Computed values

According to harmonic transition-state theory on rev-vdW-DF2, the reaction Ir(MeCp)(cod)* → Ir(cyclo[CCH2CH2CHCHCH2CH2CH])(MeCp)* + H* on Ir(111) precovered with 5.6 CO per nm² (1.61 nm² cell, cod: 1,5-cyclooctadiene) (remark: this method missed its lab check on clean surfaces' barriers; any barrier to entering the layer is left out; may be too fast, as any rise to the separated fragments isn't counted) has a log10 of the reaction probability per collision from the gas (300 °C, if the layer doesn't block it) of -0.4.

According to harmonic transition-state theory on r2SCAN+rVV10//rev-vdW-DF2, CH3CH(CH3)OH(a) → CH3CH(CH2)OH(a) + H(a) on Ru(0001) precovered with 1.3 1,5-COD/nm² (1.59 nm² cell, cod: 1,5-cyclooctadiene) (remark: the same calculation in rev-vdW-DF2 missed its lab check on clean surfaces' barriers; any barrier to entering the layer is left out; may be too fast, as any rise to the separated fragments isn't counted) has a log10 of the reaction probability per collision from the gas (300 °C, if the layer doesn't block it) of -1.7.

At the harmonic transition-state theory on r2SCAN+rVV10//rev-vdW-DF2 level, the surface reaction CH3CH2I(ads) → CH2CH2I(ads) + H(ads) on Cp-covered Rh(111) (1.9 Cp nm⁻²) (1.57 nm² surface supercell) (remark: the same calculation in rev-vdW-DF2 missed its lab check on clean surfaces' barriers; any barrier to entering the layer is left out; only an estimate, as no saddle converged; the slab's lower magnetic state isn't used; further bonds break past the saddle) shows a log10 of the reaction probability per collision from the gas (300 °C, if the layer doesn't block it) of 0.0.

According to harmonic transition-state theory on RPBE//rev-vdW-DF2, the reaction Mo(CH2CHCH2)Cp(CO)2* → Mo(CH2CHCH2)(CO)2* + (Cp)* on Mo(321) precovered with 10.8 O per nm² (1.67 nm² surface supercell) (remark: the barrier may be far too high, as the path may not begin at the reactant's lowest pose; the layer rearranges into a higher form than its reference, and a lower one may exist; the path may rise further; any barrier to entering the layer is left out; only an estimate, as no saddle converged; may be too fast, as any rise to the separated fragments isn't counted) has a log10 of the reaction probability per collision from the gas (300 °C, if the layer doesn't block it) of -39.4.

At the harmonic transition-state theory on RPBE//rev-vdW-DF2 level, the reaction MoBr4* → MoBr3* + Br* on Si-terminated tetragonal MoSi2(112) precovered with 5.6 I per nm² (1.24 nm² cell) (remark: the surface itself rearranges; the layer rearranges into a higher form than its reference, and a lower one may exist; the search may have missed a lower arrangement of the layer; may be too fast, as any rise to the separated fragments isn't counted) shows a log10 of the reaction probability per collision from the gas (300 °C, if the layer doesn't block it) of -40.6.